DFT results

TiSiN2O in Cc, (001) in-plane biaxial strain of +1.2%; DFT-PBEsol; elastic strain energy: 2.677 meV per atom; average in-plane normal stress (+ tensile, − compressive): 2.546 GPa
MgZn4S5 in R3m, -2.4% uniaxial strain along [11-20]; CHGNet 0.3.0 (machine-learned potential); elastic strain energy: 2.258 meV per atom; axial stress under uniaxial loading (tensile positive): -1.348 GPa
WMo2S6 in Cm, -1.5% uniaxial strain along [010]; GFN1-xTB (tight binding) (remark: doubtful: it relaxed to a cell whose proportions differ from the given one's by over 8%); elastic strain energy: 1.984 meV per atom; axial stress under uniaxial loading (tensile positive): -2.505 GPa
NbW2MoSe8 in Pmm2, (010) in-plane biaxial strain of +1.5%; r²SCAN+D3(BJ); elastic strain energy: 6.297 meV per atom; average in-plane normal stress (+ tensile, − compressive): 3.190 GPa
HInO2 in Pmn21, -3% [001] uniaxial strain; DFT-PBEsol; elastic strain energy: 5.165 meV per atom; axial stress under uniaxial loading (tensile positive): -5.273 GPa
TiSiO4 in P2, strained +3% in shear between [100] and [001]; DFT-PBEsol; elastic strain energy: 0.866 meV per atom; stress in shear: 0.594 GPa
BaTiO3 in Amm2, +1.2% biaxial strain in the (100) plane; revPBE; elastic strain energy: 1.112 meV per atom; average in-plane normal stress (+ tensile, − compressive): 0.956 GPa
4H-Ge in P63/mmc, (0001) in-plane biaxial strain of +3%; DFT-PBEsol; elastic strain energy: 16.68 meV per atom; average in-plane normal stress (+ tensile, − compressive): 4.041 GPa
Ga4SeS3 in P3m1, -2.4% equibiaxial strain in (0001), other strain components zero; r²SCAN+D3(BJ); elastic strain energy: 13.27 meV per atom; average in-plane normal stress (+ tensile, − compressive): -4.003 GPa
willemite-II Si3N4 in I-43d, -1% [001] uniaxial strain; SevenNet-0 (machine-learned potential); elastic strain energy: 0.698 meV per atom; axial stress under uniaxial loading (tensile positive): -2.278 GPa
CaZn3O4 in Amm2, (010) in-plane biaxial strain of -2%; DFT (LDA); elastic strain energy: 6.691 meV per atom; average in-plane normal stress (+ tensile, − compressive): -4.180 GPa
Ga2AsP in Cm, +2% uniaxial strain along [001]; PET-OMat-S (machine-learned potential); elastic strain energy: 4.046 meV per atom; axial stress under uniaxial loading (tensile positive): 2.847 GPa
SrSnO3 in P4/mbm, (001) in-plane biaxial strain of +1.6%; DFT-PBE; elastic strain energy: 4.972 meV per atom; average in-plane normal stress (+ tensile, − compressive): 3.716 GPa
rock-salt PbSe in Fm-3m, (111) in-plane biaxial strain of -1%; GFN1-xTB (tight binding); elastic strain energy: 1.364 meV per atom; average in-plane normal stress (+ tensile, − compressive): -0.825 GPa
Co2Ni2SiGe3 in Pm, -2% uniaxial strain along [010]; MACE-MPA-0 (machine-learned potential); elastic strain energy: 0.860 meV per atom; axial stress under uniaxial loading (tensile positive): -1.058 GPa
MgCdGa2Al2O8 in Imm2, +2% [100] uniaxial strain; DFT-r2SCAN; elastic strain energy: 2.688 meV per atom; axial stress under uniaxial loading (tensile positive): 4.200 GPa
orthorhombic ZnGeN2 in Pna21, +1.5% [010] uniaxial strain; CHGNet 0.3.0 (machine-learned potential); elastic strain energy: 1.094 meV per atom; axial stress under uniaxial loading (tensile positive): 2.015 GPa
IrNiGe2 in Pmn21, +0.5% biaxial strain in the (001) plane; PET-OMat-S (machine-learned potential); elastic strain energy: 0.546 meV per atom; average in-plane normal stress (+ tensile, − compressive): 1.153 GPa
W3Mo2 in C2/m, +1.6% biaxial strain in the (001) plane; EAM (force field); elastic strain energy: 12.85 meV per atom; average in-plane normal stress (+ tensile, − compressive): 7.941 GPa
Sb2Te3 in R-3m, (0001) in-plane biaxial strain of -0.5%; PBE+D3(BJ); elastic strain energy: 0.365 meV per atom; average in-plane normal stress (+ tensile, − compressive): -0.367 GPa
SiO2 in P6422, -1.5% uniaxial strain along [1-100]; BKS (force field); elastic strain energy: 1.292 meV per atom; axial stress under uniaxial loading (tensile positive): -1.962 GPa
Ti3CN2 in P21/m, -3% biaxial strain in the (001) plane, other dimensions held; PET-OMat-S (machine-learned potential); elastic strain energy: 37.22 meV per atom; average in-plane normal stress (+ tensile, − compressive): -21.62 GPa
SnSiO4 in F222, -2% biaxial strain in the (001) plane; rigid-ion Morse (force field); elastic strain energy: 3.255 meV per atom; average in-plane normal stress (+ tensile, − compressive): -1.438 GPa
3R-GaSe, (0001) in-plane biaxial strain of +0.75%; rVV10; elastic strain energy: 0.883 meV per atom; average in-plane normal stress (+ tensile, − compressive): 0.725 GPa